## (0001) surface of β-Si3N4 bearing 6.0 NH2 and 6.0 NH per square nanometer, band of the antisymmetric N-H stretch of weakly hydrogen-bonded NH2 bonded to Si (2 modes per cell) at the reacting site before the step N-H* + SiMe3Cl → N-SiMe2Cl* + CH4, supercell cross-section 1.5 nm²
rev-vdW-DF2 results
remark: not checked against measurements
IR intensity per cell with the field normal to the surface: 7.3 km/mol

## bare Si(001) slab with the (2×1) reconstruction, band of the bend of SiH bonded to three Si (2 modes per cell) at the reacting site after the step PH3(g) → PH2* + H* (at the two atoms of one dimer (bare Si and bare Si)), supercell cross-section 2.4 nm²
r2SCAN+rVV10 results
remark: not checked against measurements; this method's intensities are noisy on Si and Ge, and weak ones by twofold or more; the product may have lower forms
IR intensity per cell with the field normal to the surface: 0.1 km/mol